Calculated properties

amorphous HfO2 with 6.7 OH per nm², ZrCl4 adsorbed on a full inhibitor layer of aniline (bound by aniline + OH* → C6H6N* + H2O; 4.2 per nm²), less one molecule per cell,, 1.19 nm² cell, gas at 10 Pa by transition-state theory on rev-vdW-DF2//r2SCAN+rVV10 (remark: not checked against measurements; one patch of a glass that a learned potential made; with estimated vibrations) => log₁₀ of the equilibrium fractional surface coverage of the undissociated molecule at 250 °C, reactions excluded -1.6
clean Ru(0001), H2O adsorbed on a full inhibitor layer of chlorotrimethylsilane (bound by SiMe3Cl → SiC3H8Cl* + ½ H2; 2.5 per nm²), in-plane cell area 1.57 nm², pressure of the gas 10 Pa by transition-state theory on optB88-vdW//r2SCAN+rVV10 (remark: r2SCAN+rVV10 missed its lab check on layers' densities and losses; includes a rearrangement of the surface; some of the layer's molecules broke further as it was packed) => log₁₀ of the equilibrium fractional surface coverage of the undissociated molecule at 250 °C, reactions excluded -7.7
a-SiO$_2$ with a surface OH coverage of 4.1 per nm², (cyclopentadienyl)tris(dimethylamido)hafnium adsorbed on a full inhibitor layer of octylphosphonic acid (bound by OctPO3H2 + OH* → PC8H18O3* + H2O; 4.1 per nm²), in-plane cell area 1.45 nm², pressure of the gas 10 Pa by transition-state theory on rev-vdW-DF2//r2SCAN+rVV10 (remark: not checked against measurements; one patch of a glass that a learned potential made; the slab has a lower form; with estimated vibrations) => log₁₀ of the equilibrium fractional surface coverage of the undissociated molecule at 250 °C, reactions excluded -10.1
clean W(110), tris(tert-butoxy)(hydroxy)silane adsorbed on a full inhibitor layer of (dimethylamino)trimethylsilane (bound by SiMe3(NMe2) → SiC5H14N* + ½ H2; 2.0 per nm²), in-plane cell area 1.48 nm², pressure of the gas 10 Pa by transition-state theory on optB88-vdW//r2SCAN+rVV10 (remark: not checked against measurements; with estimated vibrations) => log₁₀ of the equilibrium fractional surface coverage of the undissociated molecule at 250 °C, reactions excluded -5.7
disordered RuO2 layer on Ru(0001), with 3.8 OH per nm² (a model of ruthenium's native oxide), H2O adsorbed on a full inhibitor layer of acetylacetone (enol) (bound by Hacac + OH* → C5H7O2* + H2O; 2.5 per nm²), 1.57 nm² cell, gas at 10 Pa by transition-state theory on optB88-vdW//r2SCAN+rVV10 (remark: r2SCAN+rVV10 missed its lab check on layers' densities and losses; its electronic state is in doubt; one patch of a glass that a learned potential made) => log₁₀ of the equilibrium fractional surface coverage of the undissociated molecule at 250 °C, reactions excluded -3.1
clean TiN (100) facet, H2 adsorbed on a full inhibitor layer of trimethoxy(phenyl)silane (bound by SiPh(OMe)3 → SiC8H11O2* + CH3O*; 1.1 per nm²), in-plane cell area 1.78 nm², pressure of the gas 10 Pa by transition-state theory on rev-vdW-DF2//r2SCAN+rVV10 (remark: r2SCAN+rVV10 missed its lab check on layers' densities and losses) => log₁₀ of the equilibrium fractional surface coverage of the undissociated molecule at 250 °C, reactions excluded -9.1
clean Cu(111), tricarbonyl(trimethylenemethane)ruthenium adsorbed on a full inhibitor layer of butanoic acid (bound by nPrCOOH → C4H7O2* + ½ H2; 6.1 per nm²), less one molecule per cell,, in-plane cell area 1.48 nm², pressure of the gas 10 Pa by transition-state theory on optB88-vdW//r2SCAN+rVV10 (remark: not checked against measurements; with estimated vibrations) => log₁₀ of the equilibrium fractional surface coverage of the undissociated molecule at 250 °C, reactions excluded -9.3
(0001) face of beta-Si$_3$N$_4$ with a mixed termination of 6.0 Cl and 6.0 NH per square nanometre, RuO4 adsorbed, in-plane cell area 1.50 nm², pressure of the gas 10 Pa by transition-state theory on optB88-vdW//r2SCAN+rVV10 (remark: not checked against measurements) => log₁₀ of the equilibrium fractional surface coverage of the undissociated molecule at 250 °C, reactions excluded -8.7